Formula  Symmetry  Case  Theory  Remark  Result
Ni3RhSe8  P-3m1, #164  two-dimensional crystal, 2-layer slab  rVV10  -  calculated band-gap energy 0.00 eV
HfSnSe3  P-1, #2  Bi_Hf, 1-in-6 replacement  optB88-vdW  doubtful: it includes the strain energy of another functional's geometry  substitutional energy 2.74 eV